Simulation summary

SevenNet-l3i5 (machine-learned potential) run on cubic Mg₄ScAg₃ (Im3̄m) finished: enthalpy of formation = -0.09 eV atom⁻¹